compound, space group, system, functional, remark, result
uranium aluminum germanide UAl2Ge, "P4/mmm, #123", (113) face, r2SCAN meta-GGA, -, work function Φ 3.32 eV
sodium ditungstate, "Cmc21, #36", -, r2SCAN meta-GGA, -, D_calc 6.32 g cm⁻³; formation energy ΔE_cp relative to the most competing phases 9 meV/atom; cohesive energy of the solid 5.78 eV per atom
Bi3InS6, P21/m, (20-1) surface, r2SCAN meta-GGA, perhaps lowered by a distortion, surface energy per unit area 0.15 J/m²
tungsten aluminum germanide W2Al3Ge, "P1, #1", (212) face, r2SCAN meta-GGA, -, surface energy per unit area 1.86 J/m²